{"formula": "RbTlIrF6", "sg": "P-31c", "xc": "r2SCAN shifted to the HSE06 gap", "static refractive index n(0)": 1.69, "high-frequency dielectric constant": 2.86, "real refractive index (589 nm)": 1.85, "long-wavelength refractive-index anisotropy": 0.034, "Δn at 589 nm": 0.204, "threshold energy for direct absorption of 1 per micrometer [eV]": 2.14}